First-principles data

According to DFT-r2SCAN, LuZr5Ge4 in Amm2 has a largest site-resolved magnetic moment of 0.15 μB, a J_s of 0.07 T, a magnitude of the spin polarization at the Fermi level of 9 % and an energy gain of the FM state over the most stable alternative spin configuration of 4 meV per magnetic atom.

At the DFT-r2SCAN level, Co4Ni15Ge in P4/mmm (remark: the magnetic order is undecided) shows a largest site-resolved magnetic moment of 2.10 μB, a J_s of 0.97 T, a magnitude of the spin polarization at the Fermi level of 70 % and an energy gain of the FM state over the most stable alternative spin configuration of 2 meV per magnetic atom.

At the r2SCAN+U level, monoclinic MgMn₂Mo₃O₁₂ in P2/c, #13 shows a largest site-resolved magnetic moment of 4.10 μB, a J_s of 0.00 T and an energy gain of the FM state over the most stable alternative spin configuration of -6 meV per magnetic atom.

According to r2SCAN+U, monoclinic MgNiSi₂O₆ in C2/c, #15 has a largest site-resolved magnetic moment of 1.72 μB, a J_s of 0.00 T and an energy gain of the FM state over the most stable alternative spin configuration of -1 meV per magnetic atom.